According to SevenNet-l3i5 (machine-learned potential), the Ge_C defect in CO2 (P3121, no. 152) (1 in 9) has a substitutional energy of -2.56 eV. According to PBE, the Bi_Ge defect (site 1 of 3) in Ge3Si5 (P1, no. 1) (1 in 12) has a substitutional energy of 1.49 eV. At the LDA level, the Bi_Mg defect (site 2 of 3) in Mg5ZnO6 (Cmmm, no. 65) (1 in 10) (remark: doubtful: it includes the strain energy of another functional's geometry) shows a substitutional energy of 8.21 eV. At the LDA level, the S_Br defect in Rb3Cl2Br (P-6m2, no. 187) (1 in 4) (remark: doubtful: it includes the strain energy of another functional's geometry) shows a substitutional energy of 3.42 eV. According to LDA, the Se_As defect in boron subarsenide (B6As) (1 in 4) (remark: doubtful: it includes the strain energy of another functional's geometry) has a substitutional energy of 1.48 eV. According to PBEsol, the Sb_Ge defect in Ca4GeN4 (P21/c, no. 14) (1 in 4) has a substitutional energy of 2.26 eV. At the LDA level, Zn substituting for Ga in In2GaAlN4 (P21) (1 in 4) (remark: doubtful: it includes the strain energy of another functional's geometry) shows a substitutional energy of 2.39 eV. According to SevenNet-0 (machine-learned potential), the Pb_Ge defect in MoGeSi (I4mm, no. 107) (1 in 9) has a substitutional energy of 2.43 eV. At the r²SCAN level, the Pb_In defect in InF3 (R-3c, no. 167) (1 in 8) shows a substitutional energy of 2.90 eV. At the revPBE level, the Hf_Zr defect in ZrTi2N3 (P-3m1, no. 164) (1 in 4) (remark: doubtful: it includes the strain energy of another functional's geometry) shows a substitutional energy of -0.01 eV. According to PET-MAD-S 1.6 (machine-learned potential), the B_C defect in Y2CH2 (P-3m1, no. 164) (1 in 6) has a substitutional energy of 1.61 eV. At the PBE level, the Ga_Si defect in Co2SiO4 (I41/amd, no. 141) (1 in 4) shows a substitutional energy of 2.67 eV.